DFT results

Task: estimate the r²SCAN result for BaScMg4 (space group F-43m).
Answer: absorption of a small sphere in water (400 to 700 nm) 15 μm²/μm³ and absorption of a small sphere in water (700 to 1350 nm) 8.8 μm²/μm³

Task: estimate the r²SCAN result for tetragonal La₄CoRu₃Si₄ (space group P-4m2).
Answer: absorption of a small sphere in water (400 to 700 nm) 14 μm²/μm³ and absorption of a small sphere in water (700 to 1350 nm) 6.3 μm²/μm³

Q: What does r²SCAN give for tetragonal TiPdZn (space group P4/nmm)?
A: The absorption of a small sphere in water (400 to 700 nm) is 14 μm²/μm³ and the absorption of a small sphere in water (700 to 1350 nm) is 4.7 μm²/μm³.

Task: estimate the r²SCAN result for tetragonal BaSn₂Ge₂ (space group I4/mmm).
Answer: absorption of a small sphere in water (400 to 700 nm) 13 μm²/μm³ and absorption of a small sphere in water (700 to 1350 nm) 3.6 μm²/μm³

Q: What does r²SCAN give for rhombohedral BaY(BO₃)₂ (space group R-3)?
A: The absorption of a small sphere in water (400 to 700 nm) is 1.6 μm²/μm³ and the absorption of a small sphere in water (700 to 1350 nm) is 9.9 μm²/μm³.

Task: estimate the r²SCAN result for tetragonal Sr₂LaIn (space group P4mm).
Answer: absorption of a small sphere in water (400 to 700 nm) 35 μm²/μm³ and absorption of a small sphere in water (700 to 1350 nm) 5.8 μm²/μm³

Q: What does r²SCAN give for cubic TiNbVW (space group F-43m)?
A: The absorption of a small sphere in water (400 to 700 nm) is 12 μm²/μm³ and the absorption of a small sphere in water (700 to 1350 nm) is 4.7 μm²/μm³.

Q: What does r²SCAN give for orthorhombic Ag₆Zn₅In (space group Cmmm)?
A: The absorption of a small sphere in water (400 to 700 nm) is 15 μm²/μm³ and the absorption of a small sphere in water (700 to 1350 nm) is 2.6 μm²/μm³.

Task: estimate the r²SCAN result for tetragonal Gd₂ThMg (space group P4/mmm).
Answer: absorption of a small sphere in water (400 to 700 nm) 15 μm²/μm³ and absorption of a small sphere in water (700 to 1350 nm) 4.2 μm²/μm³

Task: estimate the r²SCAN result for tetragonal SrLaRhO₄ (space group I4mm).
Answer: absorption of a small sphere in water (400 to 700 nm) 6.6 μm²/μm³ and absorption of a small sphere in water (700 to 1350 nm) 0.75 μm²/μm³

Q: What does r²SCAN give for rhombohedral LaNiRhZn (space group R3m)?
A: The absorption of a small sphere in water (400 to 700 nm) is 16 μm²/μm³ and the absorption of a small sphere in water (700 to 1350 nm) is 5.5 μm²/μm³.

Task: estimate the r²SCAN result for orthorhombic Ta₂NiRh₂ (space group Cmc2₁).
Answer: absorption of a small sphere in water (400 to 700 nm) 8.0 μm²/μm³ and absorption of a small sphere in water (700 to 1350 nm) 5.4 μm²/μm³

Task: estimate the r²SCAN result for orthorhombic Y₂PtCu₃ (space group Pmm2).
Answer: absorption of a small sphere in water (400 to 700 nm) 22 μm²/μm³ and absorption of a small sphere in water (700 to 1350 nm) 4.7 μm²/μm³

Task: estimate the r²SCAN result for cubic Ta₆NbGa (space group Pm-3).
Answer: absorption of a small sphere in water (400 to 700 nm) 13 μm²/μm³ and absorption of a small sphere in water (700 to 1350 nm) 3.2 μm²/μm³

Q: What does r²SCAN give for tetragonal CaZn₆Al (space group P4/mmm)?
A: The absorption of a small sphere in water (400 to 700 nm) is 14 μm²/μm³ and the absorption of a small sphere in water (700 to 1350 nm) is 2.7 μm²/μm³.

Task: estimate the r²SCAN result for tetragonal VW₂Mo (space group P4/mmm).
Answer: absorption of a small sphere in water (400 to 700 nm) 11 μm²/μm³ and absorption of a small sphere in water (700 to 1350 nm) 4.0 μm²/μm³

Q: What does r²SCAN give for tetragonal La₂HfIr₄Si₃ (space group P-4m2)?
A: The absorption of a small sphere in water (400 to 700 nm) is 11 μm²/μm³ and the absorption of a small sphere in water (700 to 1350 nm) is 6.0 μm²/μm³.

Task: estimate the r²SCAN result for Pt9InSb2 (space group P4/mmm).
Answer: absorption of a small sphere in water (400 to 700 nm) 8.3 μm²/μm³ and absorption of a small sphere in water (700 to 1350 nm) 2.3 μm²/μm³

Q: What does r²SCAN give for tetragonal Pd₂MnAl (space group P4/mmm)?
A: The absorption of a small sphere in water (400 to 700 nm) is 20 μm²/μm³ and the absorption of a small sphere in water (700 to 1350 nm) is 5.9 μm²/μm³.

Q: What does r²SCAN give for orthorhombic Y₂PdSn (space group Amm2)?
A: The absorption of a small sphere in water (400 to 700 nm) is 21 μm²/μm³ and the absorption of a small sphere in water (700 to 1350 nm) is 6.5 μm²/μm³.

Task: estimate the r²SCAN+U result for Ba2Nd2Co4O11 (space group P2/m).
Answer: absorption of a small sphere in water (400 to 700 nm) 13 μm²/μm³ and absorption of a small sphere in water (700 to 1350 nm) 7.0 μm²/μm³

Q: What does r²SCAN give for tetragonal Ag₅Te₄ (space group I4/m)?
A: The absorption of a small sphere in water (400 to 700 nm) is 18 μm²/μm³ and the absorption of a small sphere in water (700 to 1350 nm) is 13 μm²/μm³.

Task: estimate the r²SCAN result for monoclinic Sc₃NiRh (space group P2₁/m).
Answer: absorption of a small sphere in water (400 to 700 nm) 16 μm²/μm³ and absorption of a small sphere in water (700 to 1350 nm) 5.7 μm²/μm³

Q: What does r²SCAN give for YbNi2Ge2 (space group I4/mmm)?
A: The absorption of a small sphere in water (400 to 700 nm) is 24 μm²/μm³ and the absorption of a small sphere in water (700 to 1350 nm) is 7.0 μm²/μm³.